Mg2Pd9In in #123 by PBEsol+DMFT => maximum long-time d-shell magnetic moment in the paramagnetic phase 0.047 μB, maximum equal-time d-shell moment 0.669 μB
InSb-IV in #63, niobium on the indium site (site 1 of 2), 1-in-12 replacement by PBEsol+DMFT => maximum long-time d-shell magnetic moment in the paramagnetic phase 0.882 μB, maximum equal-time d-shell moment 1.983 μB
FePdSb4(001) slab in #14, 6.4 Å thick by PBEsol+DMFT => maximum long-time d-shell magnetic moment in the paramagnetic phase 0.763 μB, maximum equal-time d-shell moment 1.879 μB, QP mass enhancement 1.640
MgTiNi2Bi2 in I-42d by PBEsol+DMFT => maximum long-time d-shell magnetic moment in the paramagnetic phase 0.064 μB, maximum equal-time d-shell moment 1.653 μB
T′-La4Ni3O8, chromium on the nickel site (site 1 of 2), 1-in-6 replacement by PBEsol+DMFT => maximum long-time d-shell magnetic moment in the paramagnetic phase 3.677 μB, maximum equal-time d-shell moment 3.776 μB
CrIn2SbO8 in #65, sulfur on the oxygen site (next to 1 Cr), 1-in-16 replacement by PBEsol+DMFT => maximum long-time d-shell magnetic moment in the paramagnetic phase 1.757 μB, maximum equal-time d-shell moment 2.336 μB
FeAlSi in #107, neutral aluminum-site vacancy, simulation box of 27 atoms by PBEsol+DMFT => maximum long-time d-shell magnetic moment in the paramagnetic phase 0.688 μB, maximum equal-time d-shell moment 1.722 μB
ScTiIrCo in #216, neutral scandium on the iridium site, simulation box of 32 atoms by PBEsol+DMFT => maximum long-time d-shell magnetic moment in the paramagnetic phase 0.626 μB, maximum equal-time d-shell moment 1.611 μB
Mg3NiPd2Ga3 in P-62m by PBEsol+DMFT => maximum long-time d-shell magnetic moment in the paramagnetic phase 0.013 μB, maximum equal-time d-shell moment 0.939 μB, QP mass enhancement 1.037
Ca3ZnMnO6 in #167, lithium on the zinc site, 1-in-4 replacement by PBEsol+DMFT (remark: not the ground state) => maximum long-time d-shell magnetic moment in the paramagnetic phase 2.858 μB, maximum equal-time d-shell moment 3.088 μB
Ca3MnN3 in #63 by PBEsol+DMFT => maximum long-time d-shell magnetic moment in the paramagnetic phase 2.033 μB, maximum equal-time d-shell moment 2.477 μB
Mg2MoInO6 in R3, Be substituting for Mg (site 1 of 2), 1 in 8 by PBEsol+DMFT => maximum long-time d-shell magnetic moment in the paramagnetic phase 0.890 μB, maximum equal-time d-shell moment 1.635 μB